{"compound": "Ga7AgBa2(112) surface", "space_group": "#115", "method": "DFT-r2SCAN", "vacuum work function [eV]": 3.45}
{"compound": "Ni2MgP(301) surface", "space_group": "#62", "system": "no spin", "method": "DFT-r2SCAN", "vacuum work function [eV]": 4.39}
{"compound": "hcp Co", "space_group": "P63/mmc", "system": "(20-21) surface", "method": "DFT-r2SCAN", "vacuum work function [eV]": 4.70, "lab value": "Co (hcp, P63/mmc): work function 5 eV"}
{"compound": "Ta2V3Si3", "space_group": "Ibam", "system": "(101) surface", "method": "DFT-r2SCAN", "vacuum work function [eV]": 4.31}
{"compound": "BaCuTe2", "space_group": "P4/nmm", "system": "(111) surface", "method": "DFT-r2SCAN", "vacuum work function [eV]": 4.50}
{"compound": "ordered Zr0.75Ti0.25C(01-18) surface", "space_group": "#166", "method": "DFT-r2SCAN", "vacuum work function [eV]": 4.15}
{"compound": "Cu3Ti-type SnCu3(001) surface", "method": "DFT-r2SCAN", "vacuum work function [eV]": 4.57}
{"compound": "Ba2F5", "space_group": "Ibam", "system": "(130) surface", "method": "r2SCAN+rVV10", "vacuum work function [eV]": 6.74}
{"compound": "Ta2Te(001) surface", "space_group": "#129", "method": "vdW-DF-cx", "vacuum work function [eV]": 3.93}
{"compound": "Y2Co3Si", "space_group": "R-3m", "system": "(0001) surface, no spin", "method": "DFT-PBEsol", "vacuum work function [eV]": 2.67}
{"compound": "Al2Fe3Si4(011) surface", "space_group": "#63", "system": "no spin", "method": "DFT-r2SCAN", "vacuum work function [eV]": 4.46}
{"compound": "CoTe2", "space_group": "P-3m1", "system": "(0001) surface, no spin", "method": "r2SCAN+rVV10", "vacuum work function [eV]": 5.11}
{"compound": "InPd3Sc4(11-20) surface", "space_group": "#166", "method": "DFT-r2SCAN", "vacuum work function [eV]": 3.70}
{"compound": "Heusler GaVRu2(331) surface", "method": "DFT-r2SCAN", "vacuum work function [eV]": 4.36}
{"compound": "Tc2Y(10-11) surface", "space_group": "#194", "method": "r2SCAN+rVV10", "vacuum work function [eV]": 3.09}
{"compound": "Nb6IrAu", "space_group": "Pm-3", "system": "(110) surface", "method": "DFT-r2SCAN", "vacuum work function [eV]": 3.97}
{"compound": "InCo2Y6(010) surface", "space_group": "#71", "method": "DFT-r2SCAN", "vacuum work function [eV]": 2.75}
{"compound": "GaZr(010) surface", "space_group": "#63", "method": "DFT-r2SCAN", "vacuum work function [eV]": 3.16}
{"compound": "NiTaGe(112) surface", "space_group": "#62", "system": "no spin", "method": "DFT-r2SCAN", "vacuum work function [eV]": 4.76}
{"compound": "MgSb2", "space_group": "Immm", "system": "(103) surface", "method": "r2SCAN+rVV10", "vacuum work function [eV]": 4.10}
{"compound": "Cu9SbAs2S12(106) surface", "space_group": "#121", "method": "DFT-r2SCAN", "vacuum work function [eV]": 5.48}
{"compound": "AlCuLi2(110) surface", "space_group": "#216", "method": "DFT-r2SCAN", "vacuum work function [eV]": 3.79}
{"compound": "Zr4C3O", "space_group": "C2/m", "system": "(101) surface", "method": "DFT-r2SCAN", "vacuum work function [eV]": 2.70}
{"compound": "NiLaSb(10-11) surface", "space_group": "#194", "system": "no spin", "method": "DFT-r2SCAN", "vacuum work function [eV]": 3.17}